DFT results

Compound, Symmetry, System, Theory, Result
TiTaVO6, "P42nm, tetragonal", temperature: 300, "Boltzmann equation in PET-OMat, on a structure that the potential relaxed and DFT didn't", "average lattice thermal conductivity at 300 K from the Boltzmann transport equation with a machine-learned potential 2.62 W/m·K; highest principal lattice thermal conductivity at 300 K from the Peierls–Boltzmann equation with a machine-learned force field 3.01 W/m·K; lattice thermal conductivity along the least conductive direction at 300 K (BTE, machine-learned potential) 2.43 W/m·K; ratio of maximum to minimum directional lattice thermal conductivity at 300 K from the Boltzmann transport equation with a machine learning interatomic potential 1.24; isotropic average of κ_l at 300 K in the absence of isotopic disorder (MLFF-based Boltzmann transport calculation) 2.63 W/m·K; MLIP-BTE average phonon linewidth normalized by frequency at 300 K 7.19 %"
KGeSb, R3m, "temperature: 300, bands: hse06, carriers: electrons, doping: 19", phonons at Γ and the response to a field (r2SCAN+rVV10), low-frequency dielectric constant used as input to AMSET 11.6; effective energy of the polar optical phonons 17 meV
Sn6Ge7Te10S3, "R3, rhombohedral", "temperature: 300, bands: hse06, carriers: holes, doping: 19", r2SCAN's bands fitted to HSE06's (with spin-orbit coupling), "electronic band gap used (HSE06 hybrid functional, spin-orbit effects included) 0.68 eV"
CuBe2CoO4, "R3m, rhombohedral", -, r2SCAN+U, B_0 212 GPa